According to revTPSS, the (110) ferroelectric sodium nitrite surface (12.1 Å film) (remark: doubtful: it includes the strain energy of another functional's geometry) has a specific surface energy of 0.08 J/m^2.
According to r2SCAN, the (100) monoclinic WNbSi$_{4}$ surface (C2/m) (16.0 Å film) (remark: doubtful: it includes the strain energy of another functional's geometry) has a specific surface energy of 2.17 J/m^2.
At the MACE-MPA-0 (machine-learned potential) level, the (0001) ε-lutetium sulfide surface (9.0 Å film) shows a specific surface energy of 0.32 J/m^2.
According to PBEsol, the (10$\bar{1}$0) wurtzite aluminum arsenide surface (P6$_{3}$mc) (13.9 Å film) has a specific surface energy of 0.71 J/m^2.
At the PBE level, the (100) surface of VCoAg (Imm2) (7.4 Å film) (remark: doubtful) shows a specific surface energy of 1.81 J/m^2.
At the r2SCAN level, the (100) surface of Ga4AlP5 (Imm2) (7.8 Å film) shows a specific surface energy of 0.94 J/m^2.
According to PBEsol, the (010) orthorhombic thallium metavanadate surface (Pbcm) (21.9 Å film) has a specific surface energy of 0.23 J/m^2.
At the PET-MAD-S 1.6 (machine-learned potential) level, the (11-20) surface of ZrMoN2 (P-6m2) (7.5 Å film) shows a specific surface energy of 1.80 J/m^2.